Simulation summary

According to LAK with a full core hole on r2SCAN geometries, an O atom (neighbours Zn at 1.95 Å (which has 4 O), In at 2.02 Å (5 O), In at 2.04 Å (4 O); 2.39 Å from the defect) at an O vacancy (charge +2; the missing O was bonded to 3 In and 1 Zn; nearest metals In at 2.3 Å, Zn at 2.5 Å, In at 2.7 Å, In at 3.2 Å and In at 3.3 Å) in amorphous InZnO_x (In/Zn = 1/2) (spectral broadening 1 eV, measured ZnO peak used as the energy calibration standard) (remark: such values missed their lab check; a learned potential made the glass) has an onset of the O K-edge absorption (where the cross-section reaches 0.25 Mb) of 531.27 eV, a centroid of the O K-edge absorption (over 528 to 548 eV) of 538.29 eV, a peak energy of the O K-edge absorption (1st of 2 peaks) of 532.9 eV and a peak energy of the O K-edge absorption (2nd of 2 peaks) of 536.4 eV.

According to r2SCAN with a full core hole, an O atom (neighbours Ga at 1.84 Å (which has 4 O), Zn at 2.02 Å (4 O), In at 2.11 Å (5 O); 3.22 Å from the defect) at an O vacancy (charge +2; the missing O was bonded to 4 Zn; nearest metals Zn at 2.3 Å, Zn at 2.4 Å, Zn at 2.4 Å, Zn at 3.3 Å and Zn at 3.4 Å) in amorphous InGaZnO4 (1 eV broadening, energy scale calibrated to ZnO's measured peak) (remark: such values missed their lab check; a learned potential made the glass) has an onset of the O K-edge absorption (where the cross-section reaches 0.25 Mb) of 531.67 eV, a centroid of the O K-edge absorption (over 528 to 548 eV) of 538.74 eV, a peak energy of the O K-edge absorption (1st of 3 peaks) of 533.9 eV, a peak energy of the O K-edge absorption (2nd of 3 peaks) of 539.4 eV and a peak energy of the O K-edge absorption (3rd of 3 peaks) of 544.1 eV.

According to LAK with a full core hole on r2SCAN geometries, a hydroxyl's O at interstitial H (charge +1) in amorphous In-Ga-Zn oxide (In:Ga:Zn = 3:2:1) (remark: such values missed their lab check; a learned potential made the glass; some sites include a lasting rearrangement of the glass) has an onset of the O K-edge absorption (where the cross-section reaches 0.25 Mb, with 1 eV broadening, calibrated to ZnO's measured peak, mean over the 8 sites where it's bonded to 2 In and 1 Ga) of 533.69 eV, an onset of the O K-edge absorption (where the cross-section reaches 0.25 Mb, with 1 eV broadening, calibrated to ZnO's measured peak, mean over the 4 sites where it's bonded to 2 In and 1 Zn) of 533.24 eV, an onset of the O K-edge absorption (where the cross-section reaches 0.25 Mb, with 1 eV broadening, calibrated to ZnO's measured peak, mean over the 5 sites where it's bonded to 1 In and 1 Ga) of 533.63 eV, a centroid of the O K-edge absorption (over 528 to 548 eV, with 1 eV broadening, calibrated to ZnO's measured peak, mean over 32 sites) of 539.38 eV, a centroid of the O K-edge absorption (over 528 to 548 eV, with 1 eV broadening, calibrated to ZnO's measured peak, lowest of 32 sites) of 538.90 eV and a centroid of the O K-edge absorption (over 528 to 548 eV, with 1 eV broadening, calibrated to ZnO's measured peak, highest of 32 sites) of 540.01 eV.

At the r2SCAN with a full core hole level, an O atom (neighbours Ga at 1.85 Å (which has 5 O), Ga at 1.96 Å (5 O), In at 2.08 Å (5 O)) in amorphous InGaO_x (In/Ga = 2/1) (undefected host, quenched structure no. 5, broadening width 1 eV, energies corrected to reproduce the experimental peak in ZnO) (remark: such values missed their lab check; a learned potential made the glass) shows an onset of the O K-edge absorption (where the cross-section reaches 0.25 Mb) of 532.16 eV, a centroid of the O K-edge absorption (over 528 to 548 eV) of 538.94 eV, a peak energy of the O K-edge absorption (1st of 2 peaks) of 534.8 eV and a peak energy of the O K-edge absorption (2nd of 2 peaks) of 540.3 eV.

At the LAK with a full core hole on r2SCAN geometries level, an O atom (of a hydroxyl; neighbours In at 2.24 Å (which has 6 O), In at 2.28 Å (5 O), In at 2.33 Å (6 O); H at 1.004 Å; 1.0 Å from the defect) at interstitial H (charge +1; as a hydroxyl; nearest metals In at 2.6 Å, In at 2.6 Å, In at 2.6 Å, In at 2.8 Å and In at 3.2 Å) in amorphous InGaO_x (In/Ga = 3/1) (spectral broadening 1 eV, measured ZnO peak used as the energy calibration standard) (remark: such values missed their lab check; a learned potential made the glass; includes a lasting rearrangement of the glass) shows an onset of the O K-edge absorption (where the cross-section reaches 0.25 Mb) of 533.01 eV, a centroid of the O K-edge absorption (over 528 to 548 eV) of 539.37 eV, a peak energy of the O K-edge absorption (1st of 2 peaks) of 534.2 eV and a peak energy of the O K-edge absorption (2nd of 2 peaks) of 539.5 eV.

According to LAK with a full core hole on r2SCAN geometries, an O atom (neighbours Zn at 1.99 Å (which has 4 O), Zn at 2.00 Å (4 O), Zn at 2.06 Å (4 O), In at 2.08 Å (5 O)) in amorphous In-Zn oxide (In:Zn = 1:5) (defect-free, quenched sample 3, 1 eV broadening, energy scale calibrated to ZnO's measured peak) (remark: such values missed their lab check; a learned potential made the glass) has an onset of the O K-edge absorption (where the cross-section reaches 0.25 Mb) of 531.63 eV, a centroid of the O K-edge absorption (over 528 to 548 eV) of 538.36 eV, a peak energy of the O K-edge absorption (1st of 3 peaks) of 534.7 eV, a peak energy of the O K-edge absorption (2nd of 3 peaks) of 537.9 eV and a peak energy of the O K-edge absorption (3rd of 3 peaks) of 546.8 eV.

At the LAK with a full core hole on r2SCAN geometries level, an O atom (neighbours Ga at 1.87 Å (which has 4 O), Ga at 1.93 Å (4 O), Ga at 2.01 Å (4 O); 1.69 Å from the defect) at an O vacancy (charge +2; the missing O was bonded to 3 Ga; nearest metals Ga at 1.7 Å, Ga at 2.1 Å, Ga at 2.2 Å, Ga at 2.4 Å and Ga at 3.2 Å) in amorphous InGaO_x (In/Ga = 1/5) (spectral broadening 1 eV, measured ZnO peak used as the energy calibration standard) (remark: such values missed their lab check; a learned potential made the glass) shows an onset of the O K-edge absorption (where the cross-section reaches 0.25 Mb) of 532.74 eV, a centroid of the O K-edge absorption (over 528 to 548 eV) of 538.34 eV, a peak energy of the O K-edge absorption (1st of 3 peaks) of 534.5 eV, a peak energy of the O K-edge absorption (2nd of 3 peaks) of 537.5 eV and a peak energy of the O K-edge absorption (3rd of 3 peaks) of 542.3 eV.

According to r2SCAN with a full core hole, an O atom (of a hydroxyl; neighbours In at 2.10 Å (which has 5 O), In at 2.20 Å (6 O); H at 1.008 Å; 1.01 Å from the defect) at interstitial H (charge +1; as a hydroxyl; nearest metals Zn at 2.5 Å, In at 2.6 Å, In at 2.7 Å, Zn at 2.9 Å and In at 3.1 Å) in a-In–Ga–Zn–O with cation ratio In:Ga:Zn = 2:1:2 (spectral broadening 1 eV, measured ZnO peak used as the energy calibration standard) (remark: such values missed their lab check; a learned potential made the glass) has an onset of the O K-edge absorption (where the cross-section reaches 0.25 Mb) of 532.47 eV, a centroid of the O K-edge absorption (over 528 to 548 eV) of 539.37 eV, a peak energy of the O K-edge absorption (1st of 2 peaks) of 533.6 eV and a peak energy of the O K-edge absorption (2nd of 2 peaks) of 540.0 eV.

According to r2SCAN with half a core hole, an O atom (neighbours Ga at 1.91 Å (which has 4 O), In at 2.14 Å (5 O), In at 2.38 Å (6 O), In at 2.39 Å (6 O)) in a-In–Ga–Zn–O with cation ratio In:Ga:Zn = 2:3:1 (undefected host, quenched structure no. 5, broadening width 1 eV, energies corrected to reproduce the experimental peak in ZnO) (remark: such values missed their lab check; a learned potential made the glass) has an onset of the O K-edge absorption (where the cross-section reaches 0.25 Mb) of 531.81 eV, a centroid of the O K-edge absorption (over 528 to 548 eV) of 538.49 eV, a peak energy of the O K-edge absorption (1st of 3 peaks) of 533.7 eV, a peak energy of the O K-edge absorption (2nd of 3 peaks) of 539.1 eV and a peak energy of the O K-edge absorption (3rd of 3 peaks) of 541.3 eV.

At the r2SCAN with half a core hole level, an O atom (neighbours Ga at 1.84 Å (which has 5 O), Ga at 1.88 Å (4 O), Zn at 1.96 Å (4 O)) in amorphous Ga-Zn oxide (Ga:Zn = 1:1) (defect-free, quenched sample 3, 1 eV broadening, energy scale calibrated to ZnO's measured peak) (remark: such values missed their lab check; a learned potential made the glass) shows an onset of the O K-edge absorption (where the cross-section reaches 0.25 Mb) of 531.99 eV, a centroid of the O K-edge absorption (over 528 to 548 eV) of 539.58 eV, a peak energy of the O K-edge absorption (1st of 3 peaks) of 534.5 eV, a peak energy of the O K-edge absorption (2nd of 3 peaks) of 538.2 eV and a peak energy of the O K-edge absorption (3rd of 3 peaks) of 541.9 eV.

At the r2SCAN with half a core hole level, an O atom (neighbours Ga at 1.87 Å (which has 4 O), Ga at 1.89 Å (4 O), Zn at 1.99 Å (4 O)) in amorphous Ga-Zn oxide (Ga:Zn = 2:1) (defect-free, quenched sample 8, 1 eV broadening, energy scale calibrated to ZnO's measured peak) (remark: such values missed their lab check; a learned potential made the glass) shows an onset of the O K-edge absorption (where the cross-section reaches 0.25 Mb) of 532.70 eV, a centroid of the O K-edge absorption (over 528 to 548 eV) of 538.93 eV, a peak energy of the O K-edge absorption (1st of 4 peaks) of 534.6 eV, a peak energy of the O K-edge absorption (2nd of 4 peaks) of 535.8 eV, a peak energy of the O K-edge absorption (3rd of 4 peaks) of 537.8 eV and a peak energy of the O K-edge absorption (4th of 4 peaks) of 540.9 eV.

According to r2SCAN with a full core hole, an O atom (neighbours Ga at 1.88 Å (which has 4 O), Ga at 1.96 Å (5 O), In at 2.20 Å (5 O), Zn at 2.37 Å (5 O)) in amorphous In-Ga-Zn oxide (In:Ga:Zn = 1:3:2) (defect-free, quenched sample 5, 1 eV broadening, energy scale calibrated to ZnO's measured peak) (remark: such values missed their lab check; a learned potential made the glass) has an onset of the O K-edge absorption (where the cross-section reaches 0.25 Mb) of 532.20 eV, a centroid of the O K-edge absorption (over 528 to 548 eV) of 538.70 eV, a peak energy of the O K-edge absorption (1st of 3 peaks) of 533.8 eV, a peak energy of the O K-edge absorption (2nd of 3 peaks) of 536.4 eV and a peak energy of the O K-edge absorption (3rd of 3 peaks) of 540.9 eV.

According to LAK with a full core hole on r2SCAN geometries, an O atom (neighbours Ga at 1.90 Å (which has 4 O), Ga at 1.94 Å (4 O), Ga at 1.98 Å (5 O); 1.47 Å from the defect) at an O vacancy (charge +2; the missing O was bonded to 4 Ga; nearest metals Ga at 2.1 Å, Ga at 2.1 Å, Ga at 2.3 Å, Ga at 2.4 Å and Ga at 3.1 Å) in a-Ga₂O₃ (spectral broadening 1 eV, measured ZnO peak used as the energy calibration standard) (remark: such values missed their lab check; a learned potential made the glass) has an onset of the O K-edge absorption (where the cross-section reaches 0.25 Mb) of 532.59 eV, a centroid of the O K-edge absorption (over 528 to 548 eV) of 538.75 eV, a peak energy of the O K-edge absorption (1st of 3 peaks) of 534.0 eV, a peak energy of the O K-edge absorption (2nd of 3 peaks) of 539.7 eV and a peak energy of the O K-edge absorption (3rd of 3 peaks) of 543.1 eV.

At the r2SCAN with half a core hole level, an O atom (neighbours Ga at 1.86 Å (which has 5 O), Zn at 1.96 Å (5 O), Zn at 1.97 Å (4 O), Ga at 2.14 Å (5 O)) in amorphous GaZnO_x (Ga/Zn = 5/1) (undefected host, quenched structure no. 1, broadening width 1 eV, energies corrected to reproduce the experimental peak in ZnO) (remark: such values missed their lab check; a learned potential made the glass) shows an onset of the O K-edge absorption (where the cross-section reaches 0.25 Mb) of 532.73 eV, a centroid of the O K-edge absorption (over 528 to 548 eV) of 539.82 eV, a peak energy of the O K-edge absorption (1st of 4 peaks) of 534.9 eV, a peak energy of the O K-edge absorption (2nd of 4 peaks) of 539.4 eV, a peak energy of the O K-edge absorption (3rd of 4 peaks) of 541.4 eV and a peak energy of the O K-edge absorption (4th of 4 peaks) of 543.0 eV.

At the r2SCAN with a full core hole level, an O atom (neighbours Zn at 1.84 Å (which has 3 O), Zn at 1.96 Å (5 O), In at 2.13 Å (5 O)) in a-In–Ga–Zn–O with cation ratio In:Ga:Zn = 1:1:4 (undefected host, quenched structure no. 5, broadening width 1 eV, energies corrected to reproduce the experimental peak in ZnO) (remark: such values missed their lab check; a learned potential made the glass) shows an onset of the O K-edge absorption (where the cross-section reaches 0.25 Mb) of 531.39 eV, a centroid of the O K-edge absorption (over 528 to 548 eV) of 538.22 eV, a peak energy of the O K-edge absorption (1st of 3 peaks) of 533.7 eV, a peak energy of the O K-edge absorption (2nd of 3 peaks) of 538.0 eV and a peak energy of the O K-edge absorption (3rd of 3 peaks) of 543.6 eV.

According to r2SCAN with a full core hole, an O atom (neighbours In at 2.03 Å (which has 5 O), In at 2.10 Å (6 O), In at 2.12 Å (6 O)) in a-In–Ga–Zn–O with cation ratio In:Ga:Zn = 2:1:1 (undefected host, quenched structure no. 6, broadening width 1 eV, energies corrected to reproduce the experimental peak in ZnO) (remark: such values missed their lab check; a learned potential made the glass) has an onset of the O K-edge absorption (where the cross-section reaches 0.25 Mb) of 531.44 eV, a centroid of the O K-edge absorption (over 528 to 548 eV) of 538.45 eV, a peak energy of the O K-edge absorption (1st of 3 peaks) of 533.6 eV, a peak energy of the O K-edge absorption (2nd of 3 peaks) of 538.6 eV and a peak energy of the O K-edge absorption (3rd of 3 peaks) of 545.2 eV.